Simulation summary

monoclinic HfO2 [P21/c], Ni on Hf's site, net spin 2 μB at charge +2 and 1 μB at charge +1
functional: DD-r2SCAN
remark: the same atoms are lower as another defect; such values missed their lab check
effective mode energy in charge state +2, one-dimensional +2/+1 configuration coordinate: 27 meV
relaxation energy in charge state +1, from the equilibrium geometry of charge state +2: 1.12 eV
S (q = +1, from the q = +2 geometry): 31
effective mode energy in charge state +1, one-dimensional +2/+1 configuration coordinate: 30 meV